{"compound": "Cu5Pt (010)", "space_group": "Cmmm", "system": "film thickness 5.4 Å", "method": "DFT-r2SCAN", "remark": "doubtful: the k-mesh, or the interpolation on it, may be too coarse", "near-Fermi-level density of states (DOS, window half-width ≈ 0.2 eV) [states/eV per atom]": 0.247}